First-principles data

According to HSE06, monoclinic WO3 (P21/c) has a calculated Eg (direct) of 2.692 eV. As measured, WO3 (P21/c) has a smallest direct gap of 3.5 eV (direct optical gap, photoelectrochemical).
At the HSE06 level, δ-tripotassium hexafluoroaluminate (started as Immm) shows a calculated Eg (direct) of 8.553 eV and a ΔE (vs. Fm-3m phase) of -0.28 meV/atom.
At the WC level, AlInScN3 (P3m1, No. 156) shows a calculated Eg (direct) of 0.967 eV.
According to r2SCAN, AlGa4As3Sb2 (Imm2, No. 44) (at 0.5 GPa) has a calculated Eg (direct) of 0.649 eV.
At the HSE06 level, Ba2Sr2Se3Te (Pmmm) shows a calculated Eg (direct) of 2.621 eV.
At the LDA level, Mg2CuAlTe4 (I-42m) shows a calculated Eg (direct) of 1.494 eV.
According to LDA, Ga2Sc3N5 (I-4m2, No. 119) (-3.6% biaxial strain in the (001) plane) has a calculated Eg (direct) of 1.634 eV.
At the DD-RSH-CAM level, SrGeH6 (Fm-3m, No. 225) shows a calculated Eg (direct) of 4.470 eV.